DFT results

* NiRhF6 (R-3), +1.2% (0001) biaxial strain: DFT-PBEsol volume 12 Å³/atom